Crystal  Space group  Functional  Result
Li7PaO6  P1  r2SCAN shifted to the HSE06 gap  refractive index for 589 nm light polarised at an angle of 54° to the a-axis 1.76; n(589 nm) at 26° from the b axis 1.78; refractive index for 589 nm light polarised at an angle of 48° to the a-axis 1.79
Ga$_2$SnTe  I-42d, No. 122  r2SCAN+rVV10  splitting of the top two valence bands 0.00 eV
InHfTaO$_6$  P-31c, No. 163  r2SCAN  theoretical smallest direct band-gap energy E$_g$,dir 3.75 eV; theoretical E$_{gap}$ with SO coupling 3.60 eV
CuIr$_5$S$_8$  F-43m, No. 216  r2SCAN  total m$_s$ (with SOC) 1.77 μB per formula unit
Eu$_4$Bi$_3$  I-43d, No. 220  r2SCAN+rVV10  occupied Bi 6p band centre relative to E$_F$ -1.65 eV
Ra2RhNbO6  Fm-3m  r2SCAN  position of the highest-frequency peak in the oxygen NQR spectrum 1.67 MHz
PoBr  C2/m, No. 12  r2SCAN with spin–orbit coupling  hole-band spin splitting 0.00 meV; spin-splitting parameter α of the valence band 0.00 eV Å; spin splitting Δ$_{CB}$ 0.00 meV; spin-splitting coefficient α$_{CB}$ 0.00 eV Å
Ca3Cu4Ge4  Immm  r2SCAN  imaginary dielectric function ε$_2$ (interband only) at 3 eV 8.7; imaginary dielectric function ε$_2$ (interband only) at 5 eV 7.1
K$_2$HgCl$_4$·H$_2$O  Pbam, No. 55  r2SCAN  H 1s electron count per atom (filled states) 0.4; occupied H 1s band centre relative to the VBM -6.71 eV; Cl 3p electron count per atom (filled states) 5.7; occupied Cl 3p band centre relative to the VBM -1.33 eV
aluminum fluoride oxide  Pmmn, No. 59  r2SCAN+rVV10  shortest Al–F bond length 1.83 angstrom; shortest Al–O bond length 1.85 angstrom
Cr$_2$OCl$_2$  Fddd, No. 70  r2SCAN+U shifted to the HSE06 gap  index of refraction along a at a wavelength of 589 nm 1.96; index of refraction along b at a wavelength of 589 nm 1.95; n$_c$(589 nm) 1.98
CsBaHgF$_6$  Imma, No. 74  HSE06  theoretical energy gap 2.3 eV
Pd$_2$Pt  I4/mmm, No. 139  r2SCAN  ε$_1$ at 633 nm -20; imaginary part of the dielectric constant at a wavelength of 633 nm 19
UBrCl4  P-1  r2SCAN+rVV10  formation energy per atom -1.9 eV atom⁻¹
Cs₂LiAsS₄  Cmc2₁  r2SCAN+rVV10  electron effective mass m* 1.00 m₀
HfPt$_5$Zn$_4$  P4/mmm, No. 123  r2SCAN  formation energy per atom -0.7 eV atom⁻¹